First-principles data

r2SCAN run on BaSr2Sn6 (P6/mmm) finished: unsigned quadrupole coupling constant (QCC) of Sr = 2.86 MHz, highest-frequency Sr NQR line = 0.477 MHz, Sn-site V_zz = -10.1 ×10²¹ V/m², EFG asymmetry (Sn) = 0.15
r2SCAN+rVV10 run on Cd2SrCs2Te4 (C2/m, monoclinic) finished: unsigned quadrupole coupling constant (QCC) of Sr = 41.1 MHz, highest-frequency Sr NQR line = 6.84 MHz, Cd-site V_zz = -5.77 ×10²¹ V/m², EFG asymmetry (Cd) = 0.35
r2SCAN run on BaCaRu2Si2 (P4mm) finished: unsigned quadrupole coupling constant (QCC) of Ca = 0.086 MHz, highest-frequency Ca NQR line = 0.018 MHz, Ru-site V_zz = 9.45 ×10²¹ V/m², EFG asymmetry (Ru) = 0.11, unsigned quadrupole coupling constant (QCC) of Ru = 105 MHz, highest-frequency Ru NQR line = 31.5 MHz
r2SCAN run on Al2Au10Sr (Fmmm, orthorhombic) finished: unsigned quadrupole coupling constant (QCC) of Al = 1.65 MHz, highest-frequency Al NQR line = 0.451 MHz
r2SCAN+rVV10 run on GdI2Cl (C2/m, monoclinic) finished: unsigned quadrupole coupling constant (QCC) of I = 238 MHz, highest-frequency I NQR line = 71.4 MHz, Cl-site V_zz = -3.69 ×10²¹ V/m², EFG asymmetry (Cl) = 0.53, unsigned quadrupole coupling constant (QCC) of Cl = 7.29 MHz, highest-frequency Cl NQR line = 3.81 MHz
r2SCAN run on Rh4HfCa2As3 (P-4m2, tetragonal) finished: unsigned quadrupole coupling constant (QCC) of Hf = 352 MHz, highest-frequency Hf NQR line = 75.5 MHz
r2SCAN run on Cr2AlB6 (P6/mmm) finished: unsigned quadrupole coupling constant (QCC) of Al = 0.999 MHz, highest-frequency Al NQR line = 0.300 MHz, B-site V_zz = 0.76 ×10²¹ V/m², EFG asymmetry (B) = 0.20, unsigned quadrupole coupling constant (QCC) of B = 0.748 MHz, highest-frequency B NQR line = 0.376 MHz
r2SCAN run on Os2LiRbO8 (C2/m, monoclinic) finished: unsigned quadrupole coupling constant (QCC) of Li = 0.068 MHz, highest-frequency Li NQR line = 0.034 MHz
r2SCAN run on K2PtI6O18 (R-3, rhombohedral) finished: unsigned quadrupole coupling constant (QCC) of I = 923 MHz, highest-frequency I NQR line = 271 MHz
r2SCAN run on ScLaSi3 (Cmcm, orthorhombic) finished: unsigned quadrupole coupling constant (QCC) of Sc = 8.00 MHz, highest-frequency Sc NQR line = 1.67 MHz
r2SCAN run on Ti2Co2Zn (P4/mbm) finished: unsigned quadrupole coupling constant (QCC) of Co = 39.2 MHz, highest-frequency Co NQR line = 8.39 MHz, Zn-site V_zz = 8.48 ×10²¹ V/m², EFG asymmetry (Zn) = 0.00, unsigned quadrupole coupling constant (QCC) of Zn = 25.0 MHz, highest-frequency Zn NQR line = 7.50 MHz
r2SCAN run on AlPd7Ge2 (I4/mmm, tetragonal) finished: unsigned quadrupole coupling constant (QCC) of Ge = 4.35 MHz, highest-frequency Ge NQR line = 0.725 MHz
r2SCAN run on Pd3NiTiZr2As4 (Pm, monoclinic) finished: unsigned quadrupole coupling constant (QCC) of Ni = 13.5 MHz, highest-frequency Ni NQR line = 6.83 MHz
r2SCAN run on NiMgCa (P-62m, hexagonal) finished: unsigned quadrupole coupling constant (QCC) of Mg = 3.04 MHz, highest-frequency Mg NQR line = 0.884 MHz
r2SCAN run on AlInLa4 (C2/m, monoclinic) finished: unsigned quadrupole coupling constant (QCC) of Al = 7.13 MHz, highest-frequency Al NQR line = 2.10 MHz
r2SCAN run on La4NiAl (P21/m) finished: unsigned quadrupole coupling constant (QCC) of Al = 1.90 MHz, highest-frequency Al NQR line = 0.569 MHz
r2SCAN+rVV10 run on BiNa2KBr6 (R3, rhombohedral) finished: unsigned quadrupole coupling constant (QCC) of Bi = 19.4 MHz, highest-frequency Bi NQR line = 3.23 MHz
r2SCAN run on SrCuAgSi2 (I-4m2) finished: unsigned quadrupole coupling constant (QCC) of Cu = 1.96 MHz, highest-frequency Cu NQR line = 0.981 MHz, Ag-site V_zz = -0.69 ×10²¹ V/m², EFG asymmetry (Ag) = 0.00, Si-site V_zz = 0.63 ×10²¹ V/m², EFG asymmetry (Si) = 0.36
r2SCAN+U run on CrScZnO4 (Imma, orthorhombic) finished: unsigned quadrupole coupling constant (QCC) of Sc = 11.2 MHz, highest-frequency Sc NQR line = 2.24 MHz, Cr-site V_zz = -1.18 ×10²¹ V/m², EFG asymmetry (Cr) = 0.09, unsigned quadrupole coupling constant (QCC) of Cr = 4.27 MHz, highest-frequency Cr NQR line = 2.14 MHz
r2SCAN run on RuCo3La2Si4 (P-4m2, tetragonal) finished: unsigned quadrupole coupling constant (QCC) of Ru = 23.3 MHz, highest-frequency Ru NQR line = 6.99 MHz
r2SCAN run on CuDyOSe (P4/nmm, tetragonal) finished: unsigned quadrupole coupling constant (QCC) of O = 0.547 MHz, highest-frequency O NQR line = 0.164 MHz, Se-site V_zz = 2.78 ×10²¹ V/m², EFG asymmetry (Se) = 0.00
r2SCAN run on HoHS (P-6m2, hexagonal) finished: unsigned quadrupole coupling constant (QCC) of S = 2.81 MHz, highest-frequency S NQR line = 1.41 MHz
r2SCAN+rVV10 run on NbRb3Br8 (P63mc, hexagonal) finished: unsigned quadrupole coupling constant (QCC) of Nb = 10.4 MHz, highest-frequency Nb NQR line = 1.73 MHz
r2SCAN+U run on Ba3Co3(TeO6)(PO4)2 (P321) finished: unsigned quadrupole coupling constant (QCC) of Co = 58.8 MHz, highest-frequency Co NQR line = 12.5 MHz, P-site V_zz = -1.02 ×10²¹ V/m², EFG asymmetry (P) = 0.01, Te-site V_zz = -1.15 ×10²¹ V/m², EFG asymmetry (Te) = 0.00